[PBE] orthorhombic HfTa₃Si₄ in Pmm2, at 2.5 gigapascals: density = 10.62 g/cm³, change in volume = -1.554 %
[PBE] trigonal SnHf₃Ge₄ in P3m1: density = 7.318 g/cm³, mean distance to the nearest neighbour = 2.650 Å, lattice constant a = 4.532 Å, lattice constant c = 24.11 Å, mean distance from the Hf site to its 4 nearest neighbours = 2.680 Å